DFT results

Crystal, Case, Functional, Remark, Result
clean Ru(0001) surface, "band of the rock of CH3 bonded to N (mixed with the antisymmetric N-C stretch of CH3 bonded to N; the 2nd highest in wavenumber of 3 such; 6 modes per cell) at the reacting site after the step Ti(NMe2)4 → Ti(NMe2)3* + NMe2*, slab model with a cell area of 1.0 nm²", r²SCAN+rVV10, not checked against measurements; the product may have lower forms, per-cell infrared absorption intensity for light polarized normal to the surface 1.3 km/mol
"hydroxylated monoclinic HfO2(-111), with 2.3 terminal OH and 2.3 bridging OH per nm²", "band of the bend of OH bonded to two Hf (the lower in wavenumber of 2 such; one mode per cell) at the reacting site before the step O-H* + AlEt3 → O-AlEt2* + C2H6, 1.3 nm² cell", PBEsol, not checked against measurements, per-cell infrared absorption intensity for light polarized normal to the surface 25 km/mol
otherwise H-covered Si(001)-2×1, "band of the scissor of GeH2 bonded to two Ge (one mode per cell) at the reacting site after the step Ge2H6(g) → Ge2H5* + H* (at the two atoms of one dimer (bare Ge and bare Ge)), 2.4 nm² cell", rev-vdW-DF2, not checked against measurements; the product may have lower forms, per-cell infrared absorption intensity for light polarized normal to the surface 26 km/mol
β-Si3N4(10-10) covered with NH2 (4.5 nm⁻²) and NH (4.5 nm⁻²), "band of the antisymmetric Hf-N stretch of N bonded to two C and Hf (mixed with the rock of CH3 bonded to N; one mode per cell) at the reacting site after the step N-H* + Hf(NMe2)4 → N-Hf(NMe2)3* + HNMe2, slab model with a cell area of 1.3 nm²", rev-vdW-DF2, "not checked against measurements; the product may have lower forms; less sure, as it couples to atoms that were held", per-cell infrared absorption intensity for light polarized normal to the surface 0.1 km/mol
amorphous SiO2 with 4.1 OH/nm², "band of the bend of OH bonded to Si (mixed with the twist of CH2 bonded to C and N; the highest in wavenumber of 3 such; one mode per cell) at the reacting site after the step O-H* + SiMe3(NC4H8) → O-SiMe2(NC4H8)* + CH4, slab model with a cell area of 1.5 nm²", rev-vdW-DF2, "not checked against measurements; one small patch, and a learned potential made the glass; the product may have lower forms", per-cell infrared absorption intensity for light polarized normal to the surface 24 km/mol
amorphous InGaZnO4 with 6.9 OH/nm², "band of the bend of OH bonded to Ga and In (the higher in wavenumber of 2 such; one mode per cell) at the reacting site before the step O-H* + Si(OEt)4 → O-Si(OEt)3* + EtOH, slab model with a cell area of 1.2 nm²", rev-vdW-DF2, "not checked against measurements; one small patch, and a learned potential made the glass", per-cell infrared absorption intensity for light polarized normal to the surface 6.1 km/mol
AlN(10-10) with 1 ML NH2 atop surface Al and 1 ML H atop surface N (one per site), "band of the bend of NH bonded to three Al (the 3rd highest in wavenumber of 4 such; one mode per cell) at the reacting site after the step N-H* + HfCl4 → N-HfCl3* + HCl, slab model with a cell area of 0.9 nm²", PBEsol, "not checked against measurements; the product may have lower forms; rough, from few k-points", "IIR per cell (in-plane, x + y) 110 km/mol"
bare buckled-dimer Ge(100)-p(2×2) surface, "band of the antisymmetric N-C stretch of CH3 bonded to N (one mode per cell) at the reacting site after the step SiMe3(NMe2) → SiMe3* + NMe2*, slab model with a cell area of 1.3 nm²", PBEsol, not checked against measurements; the product may have lower forms, per-cell infrared absorption intensity for light polarized normal to the surface 5.9 km/mol
adsorbate-free GaN(10-10), "band of the torsion of CH3 bonded to Si (one mode per cell) at the reacting site after the step SiMe3(NMe2) → SiMe3* + NMe2*, slab model with a cell area of 1.0 nm²", PBEsol, "not checked against measurements; the product may have lower forms; rough, from few k-points", "IIR per cell (in-plane, x + y) 0.1 km/mol"
clean Mo(110) surface, "band of the antisymmetric Mo-O stretch of O bonded to C and three Mo (one mode per cell) at the reacting site before the step OMe* → O* + CH3* (earlier: OMe is adsorbed alone), slab model with a cell area of 1.1 nm²", PBEsol, not checked against measurements, per-cell infrared absorption intensity for light polarized normal to the surface 0.0 km/mol